Computed values

rev-vdW-DF2 predicts that Al/Co-terminated CoAl(110) with adsorbed CoCl$_{2}$ has a smallest bond length between Co of the adsorbate and Al of the surface of 2.31 Å, a shortest Co_ads–Co_surf distance of 2.58 Å, a smallest bond length between Cl of the adsorbate and Co of the surface of 2.30 Å and a Co–Cl bond length in the adsorbate of 2.15 Å.